{"compound": "amorphous In-Zn-O with In:Zn = 1:1", "system": "Zn atom (bonded to 5 O; to 4 O without the defect; 3.30 Å from the defect) at interstitial H (charge -1; as a hydroxyl; nearest metals Zn at 2.3 Å, In at 2.5 Å, Zn at 2.5 Å, Zn at 2.7 Å and In at 3.0 Å)", "method": "HSE06 on r2SCAN geometries", "remark": "such values missed their lab check; a learned potential made the glass; it may ionize in a larger cell; metals trap two of the electrons, and in HSE06 such forms are almost never as stable as charge +1; includes a lasting rearrangement of the glass", "quadrupole coupling C_Q of ⁶⁷Zn [MHz]": -19.6}
{"compound": "amorphous Ga-Zn-O with Ga:Zn = 1:5", "system": "Zn atom (bonded to 4 O; 3.98 Å from the defect) at an O vacancy (charge 0; the missing O was bonded to 5 Zn; nearest metals Zn at 1.9 Å, Zn at 2.0 Å, Zn at 2.1 Å, Zn at 2.4 Å and Zn at 2.6 Å)", "method": "HSE06 on r2SCAN geometries", "remark": "such values missed their lab check; a learned potential made the glass; the sign means little, as η is near 1", "quadrupole coupling C_Q of ⁶⁷Zn [MHz]": 25.2}